Simulation summary

Within PBE (216 sites) and PyCCE, the diamond NV⁻ colour centre with strain components of (0, −1, 0)% at a ¹³C concentration of 3.5% is found to have a C-13 Fermi contact constant AFC at C1 of 119 MHz, a mean number of nuclear memory spins per centre of 1.22, a Ramsey decay time of 0.440 µs and a spin-echo coherence time of 0.283 ms.